First-principles data

Within r2SCAN, cubic ZrRuSb(110) in F-43m (t_film = 15.5 Å) is found to have a surface energy of 1.45 J/m2.